We ran HSE06 on Ba<sub>6</sub>Sr<sub>2</sub>CaZn<sub>3</sub> in Cmm2, #35 and found that its theoretical band gap is 0.00 eV.
We ran PBEsol on SrSnSSe in P4/mmm and found that its V/N is 26.8 Å³/atom.
When ordered Mg<sub>0.5</sub>Hg<sub>0.5</sub>S in P-4m2, #115 is calculated with DD-PBE0, the theoretical minimum direct band gap is 2.128 eV.
When FeCoSn<sub>2</sub>Si<sub>2</sub> in C2, #5 is calculated with PBEsol, the N(E) within ~0.4 eV of E<sub>F</sub> is 0.715 states/eV per atom, the G<sub>H</sub> is 81.77 GPa, the modulus of elasticity (Hill average) is 207.6 GPa, the max. Γ phonon freq. (computed cell) is 313.8 cm⁻¹, the ν<sub>VRH</sub> is 0.269 and the v<sub>L</sub> (polycrystal) is 5.833 km s⁻¹.
We ran DD-r²SCANH on lithium zinc phosphate in I-4, #82 (uniaxially strained by -0.5% along [100]) and found that its theoretical minimum direct band gap is 9.601 eV.
When HfZr<sub>2</sub>SSe<sub>5</sub> in P3m1, #156 is calculated with rVV10, the conduction-band effective mass is 0.48 mₑ.
We ran HSE06 on RhGeO<sub>4</sub> in Cmmm, #65 (uniaxially strained by -1% along [010]) and found that its lowest ω<sub>opt</sub>(Γ) (< 0 if imaginary) is 144.0 cm⁻¹.
We ran rVV10 on In<sub>2</sub>TiF<sub>6</sub> in C2/m, #12 (remark: without LO-TO splitting) and found that its top zone-centre optical mode is 558 cm⁻¹.
We ran SevenNet-0+D3(BJ) (machine-learned potential) on CaMgIn4O8 in Pm (remark: doubtful: it relaxed to a cell whose proportions differ from the given one's by over 8%) and found that its formation enthalpy is -1.91 eV per atom.
When Mg6SiSn in Amm2 is calculated with HSE06, the V/N is 21.4 Å³/atom.
We ran AM05 on TiNbPd<sub>2</sub> in P4/mmm, #123 and found that its formation enthalpy is -0.42 eV per atom.
We ran r2SCAN on Ga<sub>2</sub>AlIn<sub>4</sub>P<sub>7</sub> in Imm2, #44 and found that its formation enthalpy is -0.46 eV per atom.